DFT results

With r2SCAN, we obtain for tetragonal PbSn4Te5 (#139) (biaxially strained by +1% in the (100) plane) a lattice constant c of 32.34 Å, a density of 6.571 g/cm³, a mean distance to the nearest neighbour of 3.198 Å, a shortest distance from Te to its first shell of neighbours of 3.187 Å, a longest distance from Te to its first shell of neighbours of 3.291 Å and a strain normal to the (100) plane of -0.612 %.

Calculations on monoclinic Sc5AlN6 (#10) with PBEsol yield a formation energy of -1.93 eV per atom.

With GFN1-xTB (tight binding), we obtain for rhombohedral TaSi4C5 (#160) (remark: without LO-TO splitting) a highest zone-center phonon frequency of 808 cm⁻¹.

Calculations on orthorhombic ordered Hf0.5Zr0.5O2 (#59) (biaxially strained by +2.4% in the (001) plane) with PBE yield a longest distance from Hf to its first shell of neighbours of 2.091 Å and a strain normal to the (001) plane of -0.846 %.

With GFN1-xTB (tight binding), we obtain for osbornite (TiN) a bulk modulus of 236 GPa. In experiments on it, the bulk modulus is 318 GPa (rock-salt).

With HSE03, we obtain for HAlO2 (Pmn21) a theoretical smallest direct gap of 7.601 eV.

Calculations on orthorhombic Sn2GeSiO8 (#35) with SevenNet-l3i5 (machine-learned potential) yield a shear modulus (Hill average) of 112.8 GPa, a Young's modulus (Hill average) of 284.4 GPa, a Poisson's ratio (Hill average) of 0.261, a longitudinal speed of sound in a polycrystal of 7.588 km/s, a transverse speed of sound in a polycrystal of 4.315 km/s and an elastic Debye temperature of 649.0 K.

With r2SCAN, we obtain for monoclinic Ti3IrSi4 (#6) (biaxially strained by +0.8% in the (001) plane) a lattice constant a of 4.955 Å, a lattice constant b of 3.790 Å, a lattice constant c of 6.166 Å, a density of 6.431 g/cm³, a mean distance to the nearest neighbour of 2.492 Å and a shortest distance from Ir to its first shell of neighbours of 2.495 Å.

Calculations on tetragonal Pb2HfZrO6 (#123) with HSE06@PBE yield a theoretical smallest direct gap of 3.518 eV.

Calculations on orthorhombic ordered Zr0.75Ti0.25O2 (#38) with PBE (remark: doubtful) yield a mean electron effective mass of 2.45 electron masses.

Calculations on monoclinic W3GeSi5 (#8) (-1.5% axial strain in the [010] direction) with r2SCAN yield an energy relative to the unstrained cell of 4.597 meV/atom and a uniaxial stress, positive in tension of -7.211 GPa.

With PBE, we obtain for tetragonal Co2PdPtCu4 (#99) a theoretical band gap of 0.00 eV.